Calculated properties

| compound | space group | method | result |
|---|---|---|---|
| BaSrPb6 | P3m1 | r2SCAN+rVV10 | interfacial adhesion work W_adh with α-alumina (0001) (DFT, r²SCAN+rVV10) 1.09 J m⁻²; r2SCAN+rVV10 ratio of work of adhesion on sapphire(0001) to work of cohesion 1.1 |
| BaMg5Sn2 | Immm | r2SCAN+rVV10 | interfacial adhesion work W_adh with α-alumina (0001) (DFT, r²SCAN+rVV10) 1.93 J m⁻²; r2SCAN+rVV10 ratio of work of adhesion on sapphire(0001) to work of cohesion 1.19 |
| EuIr2As2 | P4/nmm | r2SCAN+rVV10 | interfacial adhesion work W_adh with α-alumina (0001) (DFT, r²SCAN+rVV10) 1.49 J m⁻² |
| BaMg5Tl2 | Immm | r2SCAN+rVV10 | interfacial adhesion work W_adh with α-alumina (0001) (DFT, r²SCAN+rVV10) 1.85 J m⁻²; r2SCAN+rVV10 ratio of work of adhesion on sapphire(0001) to work of cohesion 1.11 |
| Ti8N5 | P-4m2 | r2SCAN+rVV10 | interfacial adhesion work W_adh with α-alumina (0001) (DFT, r²SCAN+rVV10) 2.54 J m⁻²; r2SCAN+rVV10 ratio of work of adhesion on sapphire(0001) to work of cohesion 0.46 |